First-principles data

At the mBEEF level, Ti₂Se in C2/m, #12 (remark: doubtful: it includes the strain energy of another functional's geometry) shows a formation energy of -0.80 eV/atom.
According to PBEsol, the neutral point defect v_Br in Cs₂TeCl₄Br₂ in I4/mmm, #139 (36-atom cell, from the pure elements) has a formation energy of 1.72 eV.
According to BEEF-vdW, a neutral O interstitial in Pd3AuP8 in R-3 (24-atom cell, from the pure elements) (remark: doubtful: it includes the strain energy of another functional's geometry) has a formation energy of -0.10 eV.
According to r2SCAN, the (1 1 0) face of ordered Hf₀.₈Zr₀.₂C in I4/m, #87 (15.5 Å film) has a work function of 3.82 eV.